compound & system & functional & remark & result \\
\hline
SiBr4 adsorbed on Ru(0001) precovered with 1 ML H in fcc hollows & 0.99 intact molecules per nm² & r²SCAN+rVV10 & - & net Bader charge on the adsorbate 0.00 e; work function change on adsorption -0.13 eV \\
diethylzinc (DEZ) adsorbed on a bare Mo(110) slab & 0.89 intact molecules per nm² & r²SCAN+rVV10 & at best metastable, as a reacted form is lower in r2SCAN+rVV10 & net Bader charge on the adsorbate -0.44 e; work function change on adsorption -0.53 eV \\
AlMe2(OiPr) adsorbed on α-cristobalite SiO2(101) with 4.9 single silanols per nm² & 0.61 intact molecules per nm² & r²SCAN+rVV10 & - & net Bader charge on the adsorbate 0.09 e; vacuum level shift on adsorption -0.13 eV \\